Calculated properties

| crystal | space group | system | functional | remark | initial-state Hf 4f binding-energy shift from the perfect crystal (one atom 3.9 Å from the defect's centre) [eV] | initial-state Hf 4f binding-energy shift from the perfect crystal (one atom 4.0 Å from the defect's centre) [eV] |
|---|---|---|---|---|---|---|
| monoclinic hafnium dioxide | P2$_{1}$/c, no. 14 | $\mathrm{Mg_{Hf}}$-$\mathrm{Sn_{Hf}}$, charge state -2 | DFT-r2SCAN | such values missed their lab check, which had only other elements | -0.57 | -0.37 |